Computed values

According to scalar-relativistic r²SCAN, the isolated neutral Ar–Hg diatomic system (classical trajectories on the repulsive branch of the lowest potential curve found, Ar impinging on stationary Hg, laboratory impact energy) (remark: not checked against measurements) has a nuclear stopping cross-section Sn(E) at E = 120 eV of 152 eV Å², a nuclear stopping cross-section Sn(E) at E = 360 eV of 278 eV Å², a nuclear stopping cross-section Sn(E) at E = 1199 eV of 505 eV Å² and a nuclear stopping cross-section Sn(E) at E = 3597 eV of 780 eV Å².
According to scalar-relativistic r²SCAN, the isolated neutral Rh–Pd diatomic system (classical trajectories on the repulsive branch of the lowest potential curve found, Rh impinging on stationary Pd, laboratory impact energy) (remark: not checked against measurements) has a nuclear stopping cross-section Sn(E) at E = 197 eV of 466 eV Å², a nuclear stopping cross-section Sn(E) at E = 590 eV of 914 eV Å², a nuclear stopping cross-section Sn(E) at E = 1967 eV of 1790 eV Å² and a nuclear stopping cross-section Sn(E) at E = 5901 eV of 2960 eV Å².
At the scalar-relativistic r²SCAN level, the isolated neutral He–Ta diatomic system (classical trajectories on the repulsive branch of the lowest potential curve found, Ta impinging on stationary He, laboratory impact energy) (remark: not checked against measurements) shows a nuclear stopping cross-section Sn(E) at E = 4621 eV of 338 eV Å², a nuclear stopping cross-section Sn(E) at E = 13862 eV of 526 eV Å², a nuclear stopping cross-section Sn(E) at E = 46208 eV of 753 eV Å² and a nuclear stopping cross-section Sn(E) at E = 138623 eV of 910 eV Å².
At the scalar-relativistic r²SCAN level, the isolated neutral P–K diatomic system (classical trajectories on the repulsive branch of the lowest potential curve found, K impinging on stationary P, laboratory impact energy) (remark: not checked against measurements) shows a nuclear stopping cross-section Sn(E) at E = 226 eV of 377 eV Å², a nuclear stopping cross-section Sn(E) at E = 679 eV of 638 eV Å², a nuclear stopping cross-section Sn(E) at E = 2262 eV of 909 eV Å² and a nuclear stopping cross-section Sn(E) at E = 6787 eV of 1180 eV Å².
At the scalar-relativistic r²SCAN level, the isolated neutral Ru–Tl diatomic system (classical trajectories on the repulsive branch of the lowest potential curve found, Tl impinging on stationary Ru, laboratory impact energy) (remark: not checked against measurements) shows a nuclear stopping cross-section Sn(E) at E = 302 eV of 750 eV Å², a nuclear stopping cross-section Sn(E) at E = 907 eV of 1460 eV Å², a nuclear stopping cross-section Sn(E) at E = 3022 eV of 2800 eV Å² and a nuclear stopping cross-section Sn(E) at E = 9066 eV of 4740 eV Å².
At the scalar-relativistic r²SCAN level, the isolated neutral Al–Pt diatomic system (classical trajectories on the repulsive branch of the lowest potential curve found, Al impinging on stationary Pt, laboratory impact energy) (remark: not checked against measurements) shows a nuclear stopping cross-section Sn(E) at E = 114 eV of 94.0 eV Å², a nuclear stopping cross-section Sn(E) at E = 341 eV of 176 eV Å², a nuclear stopping cross-section Sn(E) at E = 1138 eV of 306 eV Å² and a nuclear stopping cross-section Sn(E) at E = 3415 eV of 464 eV Å².
At the scalar-relativistic r²SCAN level, the isolated neutral Lu–W diatomic system (classical trajectories on the repulsive branch of the lowest potential curve found, W impinging on stationary Lu, laboratory impact energy) (remark: not checked against measurements) shows a nuclear stopping cross-section Sn(E) at E = 205 eV of 510 eV Å², a nuclear stopping cross-section Sn(E) at E = 615 eV of 1040 eV Å², a nuclear stopping cross-section Sn(E) at E = 2051 eV of 2120 eV Å² and a nuclear stopping cross-section Sn(E) at E = 6152 eV of 3810 eV Å².
According to scalar-relativistic r²SCAN, the isolated neutral Se–Rb diatomic system (classical trajectories on the repulsive branch of the lowest potential curve found, Se impinging on stationary Rb, laboratory impact energy) (remark: not checked against measurements) has a nuclear stopping cross-section Sn(E) at E = 192 eV of 449 eV Å², a nuclear stopping cross-section Sn(E) at E = 577 eV of 807 eV Å², a nuclear stopping cross-section Sn(E) at E = 1924 eV of 1410 eV Å² and a nuclear stopping cross-section Sn(E) at E = 5772 eV of 2230 eV Å².
At the scalar-relativistic r²SCAN level, an isolated pair of neutral Al and S atoms (lowest electronic state found, classical scattering by the repulsive part of the potential, S striking Al at rest, by laboratory energy) (remark: not checked against measurements) shows a nuclear stopping cross-section Sn(E) at E = 219 eV of 311 eV Å², a nuclear stopping cross-section Sn(E) at E = 656 eV of 491 eV Å², a nuclear stopping cross-section Sn(E) at E = 2188 eV of 757 eV Å² and a nuclear stopping cross-section Sn(E) at E = 6565 eV of 912 eV Å².
At the scalar-relativistic r²SCAN level, an isolated pair of neutral Nb and Lu atoms (lowest electronic state found, classical scattering by the repulsive part of the potential, Nb striking Lu at rest, by laboratory energy) (remark: not checked against measurements) shows a nuclear stopping cross-section Sn(E) at E = 153 eV of 330 eV Å², a nuclear stopping cross-section Sn(E) at E = 459 eV of 655 eV Å², a nuclear stopping cross-section Sn(E) at E = 1531 eV of 1280 eV Å² and a nuclear stopping cross-section Sn(E) at E = 4593 eV of 2140 eV Å².
According to scalar-relativistic r²SCAN, the isolated neutral Co–W diatomic system (classical trajectories on the repulsive branch of the lowest potential curve found, W impinging on stationary Co, laboratory impact energy) (remark: not checked against measurements) has a nuclear stopping cross-section Sn(E) at E = 412 eV of 590 eV Å², a nuclear stopping cross-section Sn(E) at E = 1236 eV of 1180 eV Å², a nuclear stopping cross-section Sn(E) at E = 4119 eV of 2340 eV Å² and a nuclear stopping cross-section Sn(E) at E = 12358 eV of 3940 eV Å².
At the scalar-relativistic r²SCAN level, the isolated neutral Ni–As diatomic system (classical trajectories on the repulsive branch of the lowest potential curve found, Ni impinging on stationary As, laboratory impact energy) (remark: not checked against measurements) shows a nuclear stopping cross-section Sn(E) at E = 178 eV of 312 eV Å², a nuclear stopping cross-section Sn(E) at E = 535 eV of 604 eV Å², a nuclear stopping cross-section Sn(E) at E = 1783 eV of 1100 eV Å² and a nuclear stopping cross-section Sn(E) at E = 5350 eV of 1660 eV Å².
At the scalar-relativistic r²SCAN level, the isolated neutral P–As diatomic system (classical trajectories on the repulsive branch of the lowest potential curve found, As impinging on stationary P, laboratory impact energy) (remark: not checked against measurements) shows a nuclear stopping cross-section Sn(E) at E = 342 eV of 483 eV Å², a nuclear stopping cross-section Sn(E) at E = 1026 eV of 835 eV Å², a nuclear stopping cross-section Sn(E) at E = 3419 eV of 1420 eV Å² and a nuclear stopping cross-section Sn(E) at E = 10257 eV of 1980 eV Å².
According to scalar-relativistic r²SCAN, an isolated pair of neutral Mn and Hf atoms (lowest electronic state found, classical scattering by the repulsive part of the potential, Mn striking Hf at rest, by laboratory energy) (remark: not checked against measurements) has a nuclear stopping cross-section Sn(E) at E = 131 eV of 178 eV Å², a nuclear stopping cross-section Sn(E) at E = 392 eV of 356 eV Å², a nuclear stopping cross-section Sn(E) at E = 1308 eV of 701 eV Å² and a nuclear stopping cross-section Sn(E) at E = 3923 eV of 1160 eV Å².
According to scalar-relativistic r²SCAN, the isolated neutral Be–Hg diatomic system (classical trajectories on the repulsive branch of the lowest potential curve found, Hg impinging on stationary Be, laboratory impact energy) (remark: not checked against measurements) has a nuclear stopping cross-section Sn(E) at E = 2326 eV of 502 eV Å², a nuclear stopping cross-section Sn(E) at E = 6977 eV of 843 eV Å², a nuclear stopping cross-section Sn(E) at E = 23258 eV of 1280 eV Å² and a nuclear stopping cross-section Sn(E) at E = 69774 eV of 1690 eV Å².
According to scalar-relativistic r²SCAN, the isolated neutral Ti–Rb diatomic system (classical trajectories on the repulsive branch of the lowest potential curve found, Ti impinging on stationary Rb, laboratory impact energy) (remark: not checked against measurements) has a nuclear stopping cross-section Sn(E) at E = 156 eV of 303 eV Å², a nuclear stopping cross-section Sn(E) at E = 468 eV of 541 eV Å², a nuclear stopping cross-section Sn(E) at E = 1560 eV of 913 eV Å² and a nuclear stopping cross-section Sn(E) at E = 4680 eV of 1330 eV Å².
At the scalar-relativistic r²SCAN level, the isolated neutral I–Au diatomic system (classical trajectories on the repulsive branch of the lowest potential curve found, Au impinging on stationary I, laboratory impact energy) (remark: not checked against measurements) shows a nuclear stopping cross-section Sn(E) at E = 255 eV of 702 eV Å², a nuclear stopping cross-section Sn(E) at E = 766 eV of 1420 eV Å², a nuclear stopping cross-section Sn(E) at E = 2552 eV of 2770 eV Å² and a nuclear stopping cross-section Sn(E) at E = 7656 eV of 4650 eV Å².
At the scalar-relativistic r²SCAN level, an isolated pair of neutral La and Tl atoms (lowest electronic state found, classical scattering by the repulsive part of the potential, La striking Tl at rest, by laboratory energy) (remark: not checked against measurements) shows a nuclear stopping cross-section Sn(E) at E = 168 eV of 504 eV Å², a nuclear stopping cross-section Sn(E) at E = 504 eV of 971 eV Å², a nuclear stopping cross-section Sn(E) at E = 1680 eV of 1890 eV Å² and a nuclear stopping cross-section Sn(E) at E = 5039 eV of 3190 eV Å².
According to scalar-relativistic r²SCAN, an isolated pair of neutral Se and Sb atoms (lowest electronic state found, classical scattering by the repulsive part of the potential, Sb striking Se at rest, by laboratory energy) (remark: not checked against measurements) has a nuclear stopping cross-section Sn(E) at E = 254 eV of 596 eV Å², a nuclear stopping cross-section Sn(E) at E = 763 eV of 1130 eV Å², a nuclear stopping cross-section Sn(E) at E = 2542 eV of 2100 eV Å² and a nuclear stopping cross-section Sn(E) at E = 7625 eV of 3290 eV Å².
At the scalar-relativistic r²SCAN level, the isolated neutral K–Bi diatomic system (classical trajectories on the repulsive branch of the lowest potential curve found, K impinging on stationary Bi, laboratory impact energy) (remark: not checked against measurements) shows a nuclear stopping cross-section Sn(E) at E = 119 eV of 163 eV Å², a nuclear stopping cross-section Sn(E) at E = 356 eV of 292 eV Å², a nuclear stopping cross-section Sn(E) at E = 1187 eV of 511 eV Å² and a nuclear stopping cross-section Sn(E) at E = 3561 eV of 786 eV Å².
According to scalar-relativistic r²SCAN, the isolated neutral Ni–Rh diatomic system (classical trajectories on the repulsive branch of the lowest potential curve found, Ni impinging on stationary Rh, laboratory impact energy) (remark: not checked against measurements) has a nuclear stopping cross-section Sn(E) at E = 157 eV of 278 eV Å², a nuclear stopping cross-section Sn(E) at E = 471 eV of 535 eV Å², a nuclear stopping cross-section Sn(E) at E = 1570 eV of 1010 eV Å² and a nuclear stopping cross-section Sn(E) at E = 4711 eV of 1660 eV Å².
At the scalar-relativistic r²SCAN level, an isolated pair of neutral Si and Os atoms (lowest electronic state found, classical scattering by the repulsive part of the potential, Os striking Si at rest, by laboratory energy) (remark: not checked against measurements) shows a nuclear stopping cross-section Sn(E) at E = 777 eV of 674 eV Å², a nuclear stopping cross-section Sn(E) at E = 2332 eV of 1270 eV Å², a nuclear stopping cross-section Sn(E) at E = 7773 eV of 2220 eV Å² and a nuclear stopping cross-section Sn(E) at E = 23320 eV of 3390 eV Å².
At the scalar-relativistic r²SCAN level, an isolated pair of neutral O and Sn atoms (lowest electronic state found, classical scattering by the repulsive part of the potential, O striking Sn at rest, by laboratory energy) (remark: not checked against measurements) shows a nuclear stopping cross-section Sn(E) at E = 113 eV of 73.0 eV Å², a nuclear stopping cross-section Sn(E) at E = 340 eV of 128 eV Å², a nuclear stopping cross-section Sn(E) at E = 1135 eV of 211 eV Å² and a nuclear stopping cross-section Sn(E) at E = 3404 eV of 288 eV Å².
According to scalar-relativistic r²SCAN, the isolated neutral Ru–Cs diatomic system (classical trajectories on the repulsive branch of the lowest potential curve found, Cs impinging on stationary Ru, laboratory impact energy) (remark: not checked against measurements) has a nuclear stopping cross-section Sn(E) at E = 231 eV of 611 eV Å², a nuclear stopping cross-section Sn(E) at E = 694 eV of 1200 eV Å², a nuclear stopping cross-section Sn(E) at E = 2315 eV of 2250 eV Å² and a nuclear stopping cross-section Sn(E) at E = 6945 eV of 3670 eV Å².